crystal  symmetry  case  functional  defect formation energy E_f (EF at midgap, most favorable chemical potentials) [eV]
ordered W0.25Mo0.75Se2  P-6m2  substitutional vanadium on the W site  the study of a defect (r2SCAN+rVV10, against HSE06's band edges)  -0.06